DFT results

Hf₂CSi(100) surface (space group Imm2), slab thickness = 6.2 Å / PBEsol / E_surf: 2.00 J/m2
ScInN2 (space group R-3m), Ti substituting for In, under +1.6% of biaxial strain in the (0001) plane ({111} on the underlying cubic axes), 1 in 7 / MACE-MPA-0 (machine-learned potential) / substitutional energy: -3.45 eV
Cu2GeSe3 (space group Cm) / PBE / lattice parameter along the a axis: 6.898 Å / length of lattice vector b: 11.87 Å / c: 4.046 Å
PbCdTe2 (space group R-3m) / r2SCAN (remark: doubtful: it includes the strain energy of another functional's geometry) / enthalpy of formation: -0.45 eV/atom
AlBNSb(11-20) surface (space group R3m), slab thickness = 10.2 Å / PBEsol / near-Fermi-level density of states (DOS, window half-width ≈ 0.2 eV): 0.136 states/eV per atom
hcp Cu(0001) surface, slab thickness = 6.4 Å / revPBE / near-Fermi-level density of states (DOS, window half-width ≈ 0.2 eV): 0.348 states/eV per atom
Y2Ni2BiSb (space group R3m), (11-20) surface, 8.9 Å film / PBEsol / E_surf: 1.35 J/m2
In2Al2P3As (space group Cm) / PET-OMat-S (machine-learned potential) / mean atomic volume: 24.1 Å3/atom
m-Li₂ZrO₃(010) surface, slab thickness = 13.6 Å / PBE / CBM depth below vacuum: 2.48 eV
4H-SiC (space group P63mc), N substituting for C (site 2 of 2), 6.25% N / r2SCAN / lattice parameter along the a axis: 3.073 Å / c: 10.05 Å / mean distance between the dopant and its 4 nearest neighbours: 1.919 Å / ΔV_atom/V_atom: -0.527 %
ordered In₀.₅Ga₀.₅AlO₃ (space group P1), neutral F in an interstitial position, supercell size: 30 atoms, reference: pure elements / r2SCAN / formation energy: -0.24 eV
thortveitite-type Y₂Si₂O₇(110) surface, slab thickness = 16.3 Å / PBE / mean nearest-neighbour distance: 1.748 Å / separation of the film's two opposite outermost atomic planes: 15.11 Å / shortest interatomic distance: 1.625 Å